First-principles data

Ga2BiSbS4 (space group P2/m) by DFT-PBEsol → energy of mixing ΔE_mix (reference states: GaBiS₂ and GaSbS₂, both in space group R-3m) 2.147 meV per atom